Calculated properties

## indium metaphosphate (Cc)
r²SCAN results
conduction-band density-of-states effective mass: 0.59 m_0
conduction band effective density of states N_c at 300 K: 1.2e+19 cm^-3
energy distance from the lowest conduction band to the next: 1.33 eV
m_h*: 9.5 m_0
valence-band density-of-states effective mass: 9.3 m_0
effective density of states in the valence band at 300 K: 7.1e+20 cm^-3

## I4Li2NaTl (I-42m)
r²SCAN+rVV10 results
conduction-band density-of-states effective mass: 1.5 m_0
conduction band effective density of states N_c at 300 K: 4.5e+19 cm^-3
energy distance from the lowest conduction band to the next: 0.00 eV
m_h*: 1.9 m_0
valence-band density-of-states effective mass: 5.5 m_0
effective density of states in the valence band at 300 K: 3.2e+20 cm^-3

## LiSr2Te4Y (P2/m)
r²SCAN+rVV10 results
conduction-band density-of-states effective mass: 0.63 m_0
conduction band effective density of states N_c at 300 K: 1.2e+19 cm^-3
energy distance from the lowest conduction band to the next: 1.47 eV
m_h*: 0.73 m_0
valence-band density-of-states effective mass: 0.97 m_0
effective density of states in the valence band at 300 K: 2.4e+19 cm^-3

## CCl2OS (P21/c)
r²SCAN+rVV10 results
conduction-band density-of-states effective mass: 2.3 m_0
conduction band effective density of states N_c at 300 K: 9e+19 cm^-3
energy distance from the lowest conduction band to the next: 0.06 eV
m_h*: 11 m_0
valence-band density-of-states effective mass: 15 m_0
effective density of states in the valence band at 300 K: 1.5e+21 cm^-3

## Br2NaO4Sb3 (Amm2)
r²SCAN results
conduction-band density-of-states effective mass: 0.65 m_0
conduction band effective density of states N_c at 300 K: 1.3e+19 cm^-3
energy distance from the lowest conduction band to the next: 0.57 eV
m_h*: 1.2 m_0
valence-band density-of-states effective mass: 2.0 m_0
effective density of states in the valence band at 300 K: 7e+19 cm^-3

## As2NbO8Rb (C2/m)
r²SCAN results
conduction-band density-of-states effective mass: 2.0 m_0
conduction band effective density of states N_c at 300 K: 7.1e+19 cm^-3
energy distance from the lowest conduction band to the next: 0.55 eV
m_h*: 4.9 m_0
valence-band density-of-states effective mass: 6.4 m_0
effective density of states in the valence band at 300 K: 4.1e+20 cm^-3

## PbFeNpO6 (P-31c)
r²SCAN+U results
conduction-band density-of-states effective mass: 18 m_0
conduction band effective density of states N_c at 300 K: 2e+21 cm^-3
energy separation to the next conduction band of the same spin: 0.00 eV
m_h*: 2.4 m_0
valence-band density-of-states effective mass: 3.8 m_0
effective density of states in the valence band at 300 K: 1.9e+20 cm^-3

## MgNi2O4 (I41/a)
r²SCAN+U results
conduction-band density-of-states effective mass: 2.6 m_0
conduction band effective density of states N_c at 300 K: 1.1e+20 cm^-3
energy separation to the next conduction band of the same spin: 0.03 eV
opposite-spin CB edge relative to the overall CB minimum: 1.42 eV
m_h*: 1.8 m_0
valence-band density-of-states effective mass: 1.1 m_0

## CaGa2I8 (C2/m)
r²SCAN+rVV10 results
conduction-band density-of-states effective mass: 0.76 m_0
conduction band effective density of states N_c at 300 K: 1.7e+19 cm^-3
energy distance from the lowest conduction band to the next: 0.49 eV
m_h*: 2.6 m_0
valence-band density-of-states effective mass: 6.3 m_0
effective density of states in the valence band at 300 K: 4e+20 cm^-3

## CaMg14NiO16 (P4/mmm)
r²SCAN+U results
conduction-band density-of-states effective mass: 17 m_0
conduction band effective density of states N_c at 300 K: 1.8e+21 cm^-3
energy separation to the next conduction band of the same spin: 0.10 eV
m_h*: 9.5 m_0
valence-band density-of-states effective mass: 6.3 m_0
effective density of states in the valence band at 300 K: 4e+20 cm^-3

## AmCrO6Te (P-31c)
r²SCAN+U results
conduction-band density-of-states effective mass: 13 m_0
conduction band effective density of states N_c at 300 K: 1.1e+21 cm^-3
energy separation to the next conduction band of the same spin: 0.00 eV
m_h*: 20 m_0
valence-band density-of-states effective mass: 13 m_0
effective density of states in the valence band at 300 K: 1.1e+21 cm^-3

## Ca2FeSbO6 (P21/m)
r²SCAN+U results
conduction-band density-of-states effective mass: 28 m_0
conduction band effective density of states N_c at 300 K: 3.7e+21 cm^-3
energy separation to the next conduction band of the same spin: 0.00 eV
m_h*: 2.3 m_0
valence-band density-of-states effective mass: 9.1 m_0
effective density of states in the valence band at 300 K: 6.9e+20 cm^-3

## Cu2GdHoO4 (P-3m1)
r²SCAN results
conduction-band density-of-states effective mass: 2.3 m_0
conduction band effective density of states N_c at 300 K: 9e+19 cm^-3
energy separation to the next conduction band of the same spin: 0.04 eV
m_h*: 3.9 m_0
valence-band density-of-states effective mass: 14 m_0
effective density of states in the valence band at 300 K: 1.3e+21 cm^-3

## O4Pr4S3 (Amm2)
r²SCAN results
conduction-band density-of-states effective mass: 0.83 m_0
conduction band effective density of states N_c at 300 K: 1.9e+19 cm^-3
energy distance from the lowest conduction band to the next: 0.84 eV
m_h*: 1.3 m_0
valence-band density-of-states effective mass: 1.8 m_0
effective density of states in the valence band at 300 K: 5.9e+19 cm^-3

## Ba3NP (P63/mmc)
r²SCAN+rVV10 results
conduction-band density-of-states effective mass: 0.74 m_0
conduction band effective density of states N_c at 300 K: 1.6e+19 cm^-3
energy distance from the lowest conduction band to the next: 0.00 eV
m_h*: 0.40 m_0
valence-band density-of-states effective mass: 0.40 m_0
effective density of states in the valence band at 300 K: 6.4e+18 cm^-3

## CsRbNaSb (P-3m1)
r²SCAN+rVV10 results
conduction-band density-of-states effective mass: 0.18 m_0
conduction band effective density of states N_c at 300 K: 2e+18 cm^-3
energy distance from the lowest conduction band to the next: 1.66 eV
m_h*: 2.8 m_0
valence-band density-of-states effective mass: 5.2 m_0
effective density of states in the valence band at 300 K: 2.9e+20 cm^-3

## B2Ge2O5 (P1)
r²SCAN results
conduction-band density-of-states effective mass: 1.7 m_0
conduction band effective density of states N_c at 300 K: 5.5e+19 cm^-3
energy distance from the lowest conduction band to the next: 0.54 eV
m_h*: 17 m_0
valence-band density-of-states effective mass: 13 m_0
effective density of states in the valence band at 300 K: 1.2e+21 cm^-3

## C18H12Cl2N2O4 (P-1)
r²SCAN+rVV10 results
conduction-band density-of-states effective mass: 7.1 m_0
conduction band effective density of states N_c at 300 K: 4.7e+20 cm^-3
energy distance from the lowest conduction band to the next: 0.92 eV
m_h*: 22 m_0
valence-band density-of-states effective mass: 15 m_0
effective density of states in the valence band at 300 K: 1.4e+21 cm^-3

## C14H20CoN18S2 (P-1)
r²SCAN+rVV10 results
conduction-band density-of-states effective mass: 8.7 m_0
conduction band effective density of states N_c at 300 K: 6.5e+20 cm^-3
energy separation to the next conduction band of the same spin: 1.50 eV
opposite-spin CB edge relative to the overall CB minimum: 1.53 eV
m_h*: 15 m_0
valence-band density-of-states effective mass: 10 m_0

## CrO5TiY (Pbam)
r²SCAN+U results
conduction-band density-of-states effective mass: 2.7 m_0
conduction band effective density of states N_c at 300 K: 1.1e+20 cm^-3
energy separation to the next conduction band of the same spin: 0.04 eV
m_h*: 11 m_0
valence-band density-of-states effective mass: 8.7 m_0
effective density of states in the valence band at 300 K: 6.5e+20 cm^-3

## Ga2Cr4O9 (P-3c1)
r²SCAN+U results
conduction-band density-of-states effective mass: 4.9 m_0
conduction band effective density of states N_c at 300 K: 2.7e+20 cm^-3
energy separation to the next conduction band of the same spin: 0.17 eV
m_h*: 8.2 m_0
valence-band density-of-states effective mass: 15 m_0
effective density of states in the valence band at 300 K: 1.4e+21 cm^-3

## ordered Cs0.75K0.25Cl (Cmmm)
r²SCAN+rVV10 results
conduction-band density-of-states effective mass: 0.43 m_0
conduction band effective density of states N_c at 300 K: 7.1e+18 cm^-3
energy distance from the lowest conduction band to the next: 0.39 eV
m_h*: 2.3 m_0
valence-band density-of-states effective mass: 11 m_0
effective density of states in the valence band at 300 K: 8.9e+20 cm^-3

## ordered Cs0.5K0.5VCl4 (R-3)
r²SCAN+U+rVV10 results
conduction-band density-of-states effective mass: 15 m_0
conduction band effective density of states N_c at 300 K: 1.4e+21 cm^-3
energy separation to the next conduction band of the same spin: 0.00 eV
opposite-spin CB edge relative to the overall CB minimum: 0.87 eV
m_h*: 14 m_0
valence-band density-of-states effective mass: 9.8 m_0

## V3O3(PO4) (R3m)
r²SCAN+U results
conduction-band density-of-states effective mass: 8.9 m_0
conduction band effective density of states N_c at 300 K: 6.7e+20 cm^-3
energy separation to the next conduction band of the same spin: 0.00 eV
opposite-spin CB edge relative to the overall CB minimum: 1.29 eV
m_h*: 4.5 m_0
valence-band density-of-states effective mass: 4.6 m_0

## Cl7Mn2Na2 (C2/m)
r²SCAN+U+rVV10 results
conduction-band density-of-states effective mass: 6.0 m_0
conduction band effective density of states N_c at 300 K: 3.7e+20 cm^-3
energy separation to the next conduction band of the same spin: 3.17 eV
m_h*: 3.2 m_0
valence-band density-of-states effective mass: 5.2 m_0
effective density of states in the valence band at 300 K: 3e+20 cm^-3

## CrFeO12V4 (C2)
r²SCAN+U results
conduction-band density-of-states effective mass: 3.8 m_0
conduction band effective density of states N_c at 300 K: 1.9e+20 cm^-3
energy separation to the next conduction band of the same spin: 0.13 eV
opposite-spin CB edge relative to the overall CB minimum: 0.64 eV
m_h*: 11 m_0
valence-band density-of-states effective mass: 7.6 m_0

## Li2OS2Ti (P21/c)
r²SCAN results
conduction-band density-of-states effective mass: 4.6 m_0
conduction band effective density of states N_c at 300 K: 2.4e+20 cm^-3
energy distance from the lowest conduction band to the next: 0.00 eV
m_h*: 2.2 m_0
valence-band density-of-states effective mass: 3.2 m_0
effective density of states in the valence band at 300 K: 1.4e+20 cm^-3

## AuCsSe (Cmcm)
r²SCAN+rVV10 results
conduction-band density-of-states effective mass: 0.70 m_0
conduction band effective density of states N_c at 300 K: 1.5e+19 cm^-3
energy distance from the lowest conduction band to the next: 0.13 eV
m_h*: 0.94 m_0
valence-band density-of-states effective mass: 1.1 m_0
effective density of states in the valence band at 300 K: 2.9e+19 cm^-3

## Dy2K3PrTe6 (C2/m)
r²SCAN+rVV10 results
conduction-band density-of-states effective mass: 1.3 m_0
conduction band effective density of states N_c at 300 K: 3.9e+19 cm^-3
energy distance from the lowest conduction band to the next: 0.23 eV
m_h*: 0.53 m_0
valence-band density-of-states effective mass: 0.98 m_0
effective density of states in the valence band at 300 K: 2.4e+19 cm^-3

## cubic double perovskite Ba2GdO6Ru
r²SCAN results
conduction-band density-of-states effective mass: 1.4 m_0
conduction band effective density of states N_c at 300 K: 4e+19 cm^-3
energy separation to the next conduction band of the same spin: 0.54 eV
m_h*: 2.4 m_0
valence-band density-of-states effective mass: 3.2 m_0
effective density of states in the valence band at 300 K: 1.4e+20 cm^-3

## CoGe2IrNb2 (Pm)
r²SCAN results
conduction-band density-of-states effective mass: 0.64 m_0
conduction band effective density of states N_c at 300 K: 1.3e+19 cm^-3
energy distance from the lowest conduction band to the next: 0.00 eV
m_h*: 1.2 m_0
valence-band density-of-states effective mass: 2.2 m_0
effective density of states in the valence band at 300 K: 8.1e+19 cm^-3

## CrF5K2 (C2/c)
r²SCAN+U results
conduction-band density-of-states effective mass: 11 m_0
conduction band effective density of states N_c at 300 K: 8.6e+20 cm^-3
energy separation to the next conduction band of the same spin: 0.80 eV
valence-band density-of-states effective mass: 31 m_0
effective density of states in the valence band at 300 K: 4.3e+21 cm^-3
splitting between the top valence band and the next same-spin band: 0.24 eV